Simulation summary

compound	symmetry	system	functional	remark	result
Si₂₇C₁₈O₄₅H₅₄ model of organosilicate glass (SiCOH) with a methyl-to-silicon ratio of 2:3	-	one H2O molecule, lowest-energy interstitial site of one cell, centre 1.96 Å from the nearest pristine host atom, shortest contact with the host H···O 2.15 Å, static configuration	r²SCAN+rVV10	the glass is a bond-switching model	net AIM charge on the molecule -0.01 e; maximum bond length in the molecule 0.971 Å; largest shift in position of a host atom 0.43 Å; deformation energy of the glass 0.06 eV
As–Xe pair (neutral atoms, isolated)	-	lowest electronic state found, head-on collision, vs. center-of-mass energy	scalar-relativistic PBE0	not checked against measurements	distance of closest approach at 1 eV 2.729 Å; distance of closest approach at 3 eV 2.181 Å; distance of closest approach at 10 eV 1.824 Å; distance of closest approach at 30 eV 1.525 Å; distance of closest approach at 100 eV 1.196 Å; distance of closest approach at 300 eV 0.922 Å
the gas-phase dissociative ionization e⁻ + SFBr → SBr⁺ + F + 2 e⁻	-	-	PBE0-D3(BJ)//ωB97X-D3(BJ)	not checked against measurements	thermodynamic energy threshold E_thr at 0 K 12.66 eV
zinc-blende indium(III) antimonide	F4̄3m	B in an interstitial position (Bᵢ)	DD-RSH-CAM	-	minimum B–In interatomic distance in charge state +1 2.23 Å